{"formula": "the reactant complex of the gas-phase abstraction Ir(EtCp)(CO)2 + NH2 → Ir(cyclo[C(CH2CH2)CHCHCHCH])(CO)2 + NH3", "case": "doublet", "xc": "PBE0-D3(BJ)//ωB97X-D3(BJ)", "remark": "not checked against measurements", "enthalpy at 298 K relative to the separated reactants [kJ/mol]": -16.5}
{"formula": "intermediate of the gas-phase ligand exchange WOF4 + Al(N(CH3)2)3 → WO(N(CH3)2)F3 + Al(N(CH3)2)2F", "case": "singlet, with both the old and the new bonds", "xc": "ωB97M-V//ωB97X-D3(BJ)", "remark": "not checked against measurements", "enthalpy at 298 K relative to the separated reactants [kJ/mol]": -187.3}
{"formula": "RhF6·CH3CH(CH3)OH adduct preceding gas-phase protolysis to Rh(CH3CH(CH3)O)F5 and HF", "case": "quartet", "xc": "PW6B95-D3(BJ)//ωB97X-D3(BJ)", "remark": "not checked against measurements", "enthalpy at 298 K relative to the separated reactants [kJ/mol]": -143.1}
{"formula": "product-complex minimum on the gas-phase potential energy surface for the protolysis Pt(CH2CHCH2)2 + HBr → Pt(CH2CHCH2)Br + CH3CHCH2", "case": "singlet", "xc": "PBE0-D3(BJ)//ωB97X-D3(BJ)", "remark": "not checked against measurements", "enthalpy at 298 K relative to the separated reactants [kJ/mol]": -135.7}
{"formula": "intermediate of the gas-phase ligand exchange AlH(C2H5)2 + AlH3 → AlH2(C2H5) + AlH2(C2H5)", "case": "singlet, with both the old and the new bonds", "xc": "PBE0-D3(BJ)//ωB97X-D3(BJ)", "remark": "not checked against measurements", "enthalpy at 298 K relative to the separated reactants [kJ/mol]": -130.1}
{"formula": "product complex of the gas-phase reaction Ru(C2H5)Cp(CO)2 + SiH(OSiH3)3 → RuH(C2H5)(CO)2 + Si(OSiH3)3(cyclo[CHCHCHCHCH])", "case": "singlet; second reactant: a molecular model of a hydride; surface modeled: silica", "xc": "ωB97M-V//ωB97X-D3(BJ)", "remark": "not checked against measurements", "enthalpy at 298 K relative to the separated reactants [kJ/mol]": 65.6}
{"formula": "intermediate complex in the ligand exchange CoCl2 + AlH(CH3)2 → CoHCl + Al(CH3)2Cl in the gas phase", "case": "quartet, with both the old and the new bonds", "xc": "PBE0-D3(BJ)//ωB97X-D3(BJ)", "remark": "not checked against measurements", "enthalpy at 298 K relative to the separated reactants [kJ/mol]": -159.3}
{"formula": "the reactant complex of the gas-phase ligand exchange Mo((CH3)3CN)2(N(CH3)2)2 + BH3 → MoH((CH3)3CN)2(N(CH3)2) + BH2N(CH3)2", "case": "singlet", "xc": "ωB97M-V//ωB97X-D3(BJ)", "remark": "not checked against measurements", "enthalpy at 298 K relative to the separated reactants [kJ/mol]": -169.8}
{"formula": "reactant complex for gas-phase abstraction from Zn(C2H5)2 by atomic oxygen to give Zn(C2H4)(C2H5) and OH", "case": "triplet", "xc": "ωB97M-V//ωB97X-D3(BJ)", "remark": "not checked against measurements", "enthalpy at 298 K relative to the separated reactants [kJ/mol]": -116.4}
{"formula": "Ti(CH3)Cl3···CH3OH precursor complex on the gas-phase protolysis pathway to Ti(CH3O)(CH3)Cl2 + HCl", "case": "singlet", "xc": "PW6B95-D3(BJ)//ωB97X-D3(BJ)", "remark": "not checked against measurements", "enthalpy at 298 K relative to the separated reactants [kJ/mol]": -42.9}
{"formula": "intermediate complex in the ligand exchange TaHBr4 + BH3 → TaH2Br3 + BH2Br in the gas phase", "case": "singlet, with both the old and the new bonds", "xc": "PW6B95-D3(BJ)//ωB97X-D3(BJ)", "remark": "not checked against measurements", "enthalpy at 298 K relative to the separated reactants [kJ/mol]": -85.0}
{"formula": "reactant complex of the gas-phase protolysis Co(Me-amd)2 + HCOOH → Co(Me-amd)(HCOO) + HMe-amd", "case": "quartet; HMe-amd: N,N'-dimethylacetamidine, Me-amd: N,N'-dimethylacetamidinate", "xc": "ωB97M-V//ωB97X-D3(BJ)", "remark": "not checked against measurements", "enthalpy at 298 K relative to the separated reactants [kJ/mol]": -45.4}